1. Co2 Fe1 Pt3 (space group C2/m), (010) slab, t_film = 5.7 Å: PBE net magnetization 1.44 Bohr magnetons per atom
2. S7 Se1 Sn2 Zr2 (space group Cm), P_{S} (site 5 of 5), 1/14 substitution: PBE length of lattice vector a 13.25 Å, b-axis lattice constant 7.554 Å, unit cell dimension c 7.346 Å, mean distance between the dopant and its 3 nearest neighbours 2.669 Å, change in cell volume per atom 1.815 %
3. As1 Bi2 Sb1 Se1 Te5 (space group Pm): PBE+D3(BJ) mass per unit volume 7.181 g/cm3, mean nearest-neighbour (NN) spacing 2.951 Å, length of lattice vector a 7.320 Å, b-axis lattice constant 4.223 Å, unit cell dimension c 10.24 Å, lattice angle β of the conventional cell 103.4 °
4. TaSn2S5Se (space group Cm): PBE+D3(BJ) (remark: without LO-TO splitting) maximum zone-center phonon frequency (no LO-TO splitting) 356 cm⁻¹
5. C15 CaAl₂: PBE DOS within ~0.4 eV of EF 0.519 states/eV per atom
6. Ga1 N3 Sc2 (space group Immm), O_{N} (site 1 of 2), 1/15 substitution: PBEsol computed largest energy gap near the Fermi level 0.911 eV, computed E_gap (HOMO-LUMO) 0.000 eV
7. Nb2CN (space group R-3m), (11-20) surface, 9.5 Å film: PBE work function 3.68 eV
8. Ge1 O8 Si1 Sn2 (space group P1): PBE+D3(BJ) (remark: doubtful: it includes the strain energy of another functional's geometry) enthalpy of mixing ΔH_mix from the P21 end members SnSiO₄ and SnGeO₄ 52.50 meV atom⁻¹
9. YOI (space group P4/nmm), sheet, 2 layers: PBE+D3(BJ) cleaving energy 0.30 J/m²
10. WMoS2Se2 (space group P3m1), neutral Mo vacancy (next to 6 Se), 36-atom cell: LDA total spin moment per cell 0.006 Bohr magnetons, maximum local spin moment 0.001 Bohr magnetons
11. Mo1 S4 Zr1 (space group Cm), isolated sheet, 2-layer-thick film: PBE+D3(BJ) cleaving energy 0.55 J/m²
12. Cd2 Hg1 S5 Zn2 (space group R3m), (112̄0) slab, t_film = 6.0 Å: HSE03 VBM depth below vacuum 6.49 eV